{"compound": "C-on-Si substitution near the SiO2/4H-SiC interface in polar-face model 3", "system": "5.1 Å into the amorphous SiO2 from interface 1, the Si face, (0001), of 4H-SiC against SiO2, at a site bonded to 4 O", "method": "r2SCAN meta-GGA", "remark": "one site in one model; one charge is only metastable; the same calculation in HSE06 missed its lab check", "transition level above valence band of 4H-SiC (0/-1) [eV]": 2.90}